Simulation summary

AgPuP2O8 (P-1); hybrid DFT (HSE06); computed smallest direct gap: 2.36 eV
K2CdSnBr6 (R3); hybrid DFT (HSE06); computed smallest direct gap: 3.06 eV; computed Eg^SOC: 2.48 eV; computed lowest direct energy gap with spin–orbit effects: 3.01 eV
C12H11FeNO5S (P-1); hybrid DFT (HSE06); computed smallest direct gap: 3.92 eV; computed Eg^SOC: 3.90 eV
Bi2Ni4Zr3Sb2 (I-42m); hybrid DFT (HSE06); computed smallest direct gap: 1.30 eV; computed Eg^SOC: 0.59 eV; computed lowest direct energy gap with spin–orbit effects: 1.25 eV
Li2BiSbSe4 (P2/m); hybrid DFT (HSE06); computed smallest direct gap: 1.29 eV; computed Eg^SOC: 0.88 eV; computed lowest direct energy gap with spin–orbit effects: 0.88 eV
SrLaGaO4 (Cmcm); hybrid DFT (HSE06); computed smallest direct gap: 4.87 eV; computed Eg^SOC: 4.83 eV
SnCu2Cl6 (R3); hybrid DFT (HSE06); computed smallest direct gap: 2.18 eV; computed Eg^SOC: 2.11 eV; computed lowest direct energy gap with spin–orbit effects: 2.12 eV
C17H15ClO (P-1); hybrid DFT (HSE06); computed smallest direct gap: 2.89 eV; computed Eg^SOC: 2.87 eV